Computed values

Formula & Case & Theory & Remark & Result \\
\hline
the gas-phase dissociative ionization e⁻ + TaHCl → TaCl + H⁺ + 2 e⁻ & - & ωB97M-V//ωB97X-D3(BJ) & not checked against measurements; includes a large, rough spin-orbit shift; a ground state's spin is unsure & thermochemical reaction threshold ΔE(0 K) 16.22 eV \\
hydroxylated monoclinic HfO$_2$($\bar{1}$11) surface (2.3 terminal OH/nm², 2.3 bridging OH/nm²) & surface O atom (bonded to 2 Hf, and to B of the adsorbate; 0.6 Å below the adsorbate-free surface's top heavy atom) beside intact adsorbed BCl3, coverage = 0.76/nm2 & r2SCAN+rVV10 & a bond of the surface opens & shortest O–Hf bond length 2.13 Å; longest O–Hf bond length 2.22 Å; O–B(ads) bond length 1.38 Å \\
amorphous InGaZnO4 (cooled at 3 K/ps) & O atom (bonded to 2 Ga and 2 Zn; to 2 Ga and 1 Zn without the defect; 2.20 Å from the defect) at an O vacancy (charge 0; the missing O was bonded to 2 Ga and 1 Zn; nearest metals Zn at 1.4 Å, Ga at 1.6 Å, Ga at 2.6 Å, Ga at 3.2 Å and Zn at 3.5 Å) & r2SCAN & such values missed their lab check; a learned potential made the glass; the sign means little, as η is near 1 & ¹⁷O quadrupolar coupling constant C_Q 2.03 MHz; asymmetry parameter η of the electric field gradient tensor 0.97 \\
Sn substituting for one Si atom at a depth of 1.4 Å in Si-terminated NiSi$_2$(111) & - & rev-vdW-DF2 & metastable, as the impurity lies lower away from the site & vertical offset of Sn above the highest atoms of the clean substrate -1.39 Å; Sn offset from the lattice site 0.05 Å; d$_{min}$(Sn–Ni) 2.45 Å; d$_{min}$(Sn–Si) 2.77 Å; Bader charge of the tin atom 0.46 e; maximum host-atom displacement Δr$_{max}$ 0.17 Å \\
amorphous In2O3 & O atom (bonded to 3 In; 2.52 Å from the defect) at an O vacancy holding one H (charge +1; as H on metal; the missing O was bonded to 4 In; nearest metals In at 1.8 Å, In at 2.6 Å, In at 2.6 Å, In at 3.6 Å and In at 3.6 Å) & HSE06 on r2SCAN geometries & such values missed their lab check; a learned potential made the glass; includes a lasting rearrangement of the glass & ¹⁷O quadrupolar coupling constant C_Q 3.61 MHz \\
wurtzite GaN & H interstitial (H$_{i}$), charge 0, spin 1/2, about C3v symmetry, nucleus: Ga with 4 N at 1.95 Å, 3.97 Å from the atom with the most spin, mean of 3 alike & r2SCAN on HSE06 geometries & this charge is never the stable one & ⁶⁹Ga quadrupolar coupling constant C$_Q$ 1.75 MHz; spin-up minus spin-down electron count in the atom's Voronoi cell 0.002 electrons \\
amorphous TiO2 with 4.1 OH per nm² & reaction O-H* + HfCp2Me2 → O-Hf(C5H5)2Me* + CH4 (HfCp2Me2 = bis(cyclopentadienyl)dimethylhafnium), 1.46 nm² cell, gas at 10 Pa & transition-state theory on r2SCAN+rVV10 & this method missed its lab check on sticking probabilities; one patch of a glass that a learned potential made & Arrhenius activation energy for reaction from the adsorbed state (250 °C) 0.25 eV; log10 of the prefactor of the reaction from the adsorbed state in s⁻¹ at 250 °C 11.8; log10(k/s⁻¹) from the adsorbed state at 250 °C 9.4; log10 k$_r$ (reverse reaction, k$_r$ in s⁻¹) at 250 °C -11.5; log10 γ (γ = reaction probability per collision) at 250 °C -0.1 \\
gaseous Hf(OOSi(OSiH3)3)Cl3 & - & ωB97X-D3(BJ) & - & magnitude of the dipole moment 5.13 D \\